HSE06 run on La3Si2C2 (space group I4/mmm) finished: formation energy from the elements = -0.37 eV per atom
LDA run on Cu2CaGeS2Se2 (space group C2) (remark: doubtful: it includes the strain energy of another functional's geometry) finished: formation energy from the elements = -0.70 eV per atom
MACE-MPA-0 (machine-learned potential) run on Sn3Pb3S2Te4 (space group Pm) finished: formation energy from the elements = -0.39 eV per atom
PBEsol run on AgCrF5 (space group Immm), spins ferromagnetic finished: formation energy from the elements = -2.02 eV per atom
LDA run on B5NAs2Sb2 (space group R3m) (remark: doubtful: it includes the strain energy of another functional's geometry) finished: formation energy from the elements = 0.36 eV per atom
PET-OMat-S (machine-learned potential) run on CuAuAgSn2 (space group P3m1) finished: formation energy from the elements = 0.05 eV per atom
PBEsol run on In2B3NSb4 (space group R3m) finished: formation energy from the elements = 0.47 eV per atom
r²SCAN+D3(BJ) run on C6H8FNS2 (space group P4_1) finished: formation energy from the elements = -0.15 eV per atom
SCAN run on HfPdMnGa (space group F-43m) (remark: doubtful: it includes the strain energy of another functional's geometry) finished: formation energy from the elements = -0.42 eV per atom
PBEsol run on Cu2SiTe4 (space group I-42m) finished: formation energy from the elements = -0.01 eV per atom
WC run on Hf2OsIn (space group P4/mmm) (remark: doubtful: it includes the strain energy of another functional's geometry) finished: formation energy from the elements = -0.38 eV per atom
MACE-MPA-0+D3(BJ) (machine-learned potential) run on BaSr2SnO (space group P4/mmm) finished: formation energy from the elements = -1.60 eV per atom